Simulation summary

gaseous Hf(OH)4⁺, doublet, cation of: tetrahydroxohafnium | ωB97X-D3(BJ) | shortest centre–ligand Hf–O bond distance: 1.885 Å | maximum centre-to-ligand Hf–O distance: 2.037 Å | minimum O-Hf-O angle: 67 ° | θ<sub>max</sub>(O–Hf–O): 119 °
gaseous Hf(OMe)4(NCMe)⁻, doublet, anion of: (acetonitrile)tetramethoxohafnium | ωB97X-D3(BJ) | shortest centre–ligand Hf–O bond distance: 2.004 Å | maximum centre-to-ligand Hf–O distance: 2.022 Å | distance between the hafnium and nitrogen atoms: 2.170 Å | smallest N–Hf–O valence angle: 83 ° | maximum bond angle θ(N-Hf-O): 124 ° | minimum O-Hf-O angle: 91 °
gaseous Hf(OMe)4⁻, doublet, anion of: tetramethoxohafnium | ωB97X-D3(BJ) (remark: the ion is at best metastable) | shortest centre–ligand Hf–O bond distance: 2.012 Å | maximum centre-to-ligand Hf–O distance: 2.032 Å | minimum O-Hf-O angle: 90 ° | θ<sub>max</sub>(O–Hf–O): 169 °
gaseous Hf(OMe)4(NHMe2) | PBE0-D3(BJ) | shortest centre–ligand Hf–O bond length: 1.923 Å | maximum Hf-O distance between the central atom and its ligands: 1.963 Å | R(Hf-N), central atom-ligand: 2.428 Å | partial charge on the central Hf from IAO population analysis: 1.57 e | q<sub>Bader</sub>(Hf), central atom: 2.69 e
gaseous Hf(OMe)4(CO), name: carbonyltetramethoxohafnium | ωB97X-D3(BJ) | shortest centre–ligand Hf–O bond distance: 1.928 Å | maximum centre-to-ligand Hf–O distance: 1.940 Å | Hf(center)–C(ligand) distance: 2.914 Å | smallest C–Hf–O valence angle: 68 ° | maximum bond angle θ(C-Hf-O): 175 ° | minimum O-Hf-O angle: 106 °
gaseous Hf(OMe)3(SMe)⁻, doublet, anion of: (methanethiolato)trimethoxohafnium | ωB97X-D3(BJ) (remark: the ion is at best metastable) | shortest centre–ligand Hf–O bond distance: 1.986 Å | maximum centre-to-ligand Hf–O distance: 1.997 Å | distance between the hafnium and sulfur atoms: 2.558 Å | minimum O-Hf-O angle: 94 ° | θ<sub>max</sub>(O–Hf–O): 166 ° | smallest O–Hf–S valence angle: 83 °
gaseous HfO(OH)⁻, singlet, anion of: hydroxooxohafnium | ωB97X-D3(BJ) | shortest centre–ligand Hf–O bond distance: 1.781 Å | maximum centre-to-ligand Hf–O distance: 1.999 Å | O-Hf-O bond angle: 112 °
gaseous Hf(OMe)4⁺, doublet, cation of: tetramethoxohafnium | ωB97X-D3(BJ) | shortest centre–ligand Hf–O bond distance: 1.893 Å | maximum centre-to-ligand Hf–O distance: 2.214 Å | minimum O-Hf-O angle: 103 ° | θ<sub>max</sub>(O–Hf–O): 116 °